Crystal, Case, Method, Remark, ¹H Fermi contact hyperfine coupling [MHz], ¹H hyperfine interaction along the principal axis of weakest coupling [MHz], Middle eigenvalue of the ¹H hyperfine matrix (ordered by magnitude) [MHz], Strongest principal hyperfine coupling to the hydrogen-1 nucleus [MHz]
amorphous InGaZnO4 of low density (5.53 g/cm³), "H atom (neighbours Zn at 1.75 Å (which has 3 O), Zn at 1.82 Å (3 O); nearest O at 2.48 and 2.60 Å) at interstitial H (charge 0; as H on metal; nearest metals Zn at 1.7 Å, Zn at 1.8 Å, Ga at 3.1 Å, Zn at 3.4 Å and Ga at 3.6 Å)", LAK on r²SCAN geometries, a learned potential made the glass; the structure isn't a minimum in HSE06; this form is never the stable one in HSE06, 547, 545, 546, 550
amorphous Ga₂O₃ (a-Ga₂O₃), "H atom (neighbours Ga at 1.71 Å (which has 4 O), Ga at 1.92 Å (3 O), Ga at 2.02 Å (5 O); nearest O at 2.31 and 2.40 Å) at an O vacancy holding one H (charge 0; as H on metal; the missing O was bonded to 4 Ga; nearest metals Ga at 1.6 Å, Ga at 2.0 Å, Ga at 2.2 Å, Ga at 2.2 Å and Ga at 3.3 Å)", LAK on r²SCAN geometries, not checked against measurements; a learned potential made the glass; it may ionize in a larger cell; this form is never the stable one in HSE06, 71, 60.0, 63.0, 91.0